formula & case & method & mean bond length from Sc to the ligand's phosphoryl O [Å] & mean bond length from Sc to water [Å] & number of hydrogen bonds donated to the outer waters & number of hydrogen bonds accepted from the outer waters \\
\hline
dication [Sc(C$_{2}$H$_{7}$O$_{7}$P$_{2}$)(H$_{2}$O)$_{6}$]²⁺ in water & square antiprismatic, singlet, ligand bound by 2 phosphoryl O, protonated at alcohol O and phosphoryl O ×3; ligand, in any protonation state: 1-hydroxyethane-1,1-diphosphonate & B3LYP-D4/C-PCM with 12 explicit outer waters & 2.143 & 2.286 & 12 & 6 \\